Simulation summary

[r²SCAN+rVV10] a shorted capacitor of wurtzite ZnO (0001) between C-ended TaC(111) electrodes, 8 cation planes thick, rock-salt TaC strained to fit the film, abrupt single-domain model (remark: not checked against measurements): principal strain ε_min of the electrode constrained to the film lattice (negative if compressive) = 2.5 %, maximum in-plane principal strain applied to the electrode to match the film (positive for tension) = 2.5 %
[r²SCAN+rVV10] Cr(001)/P4mm-BaTiO3(001)/Cr(001) junction in short circuit, 17 cation planes thick, ending in BaO, bcc Cr strained to fit the film, started as one domain (remark: not checked against measurements): principal strain ε_min of the electrode constrained to the film lattice (negative if compressive) = -0.6 %, maximum in-plane principal strain applied to the electrode to match the film (positive for tension) = -0.6 %